{"formula": "Ti4AlGeC2", "sg": "P-6m2, no. 187", "xc": "DFT-PBEsol", "density of states within about 0.2 eV of the Fermi energy [states/eV per atom]": 0.384, "modulus of rigidity (Hill average) [GPa]": 119.8, "E_Hill [GPa]": 286.1, "elastic modulus C11 [GPa]": 315.0, "elastic modulus C12 [GPa]": 76.15, "elastic modulus C13 [GPa]": 80.92}